Formula & Symmetry & Theory & Remark & Result & observed \\
\hline
rock-salt SrO & Fm-3m & DFT (LDA) & - & highest phonon at Γ with LO-TO splitting 473 cm⁻¹; LO phonon at Γ 473 cm⁻¹ & zone-centre LO phonon = 487 cm⁻¹ (cubic) \\
bismuthinite (Bi2S3) & Pnma & revPBE & it relaxed far from the starting structure & highest phonon at Γ with LO-TO splitting 296 cm⁻¹ & - \\